Calculations on BGaP2 (space group R3m) (+3% strain along [1-100], no Poisson relaxation) with HSE06+D3(BJ) yield a calculated electronic band gap of 1.1 eV.
Calculations on W2RuPt (space group P4/mmm) with DFT-LDA yield a calculated electronic band gap of 0.0 eV.
With hybrid DFT (HSE06), we obtain for Mn4Pd3Pt (space group I4/mmm) (-3.6% strain along [100], no Poisson relaxation) a calculated electronic band gap of 0.0 eV.
Calculations on NbPt2Rh2VZn2 (space group C222) with hybrid DFT (HSE06) yield a calculated electronic band gap of 0.0 eV.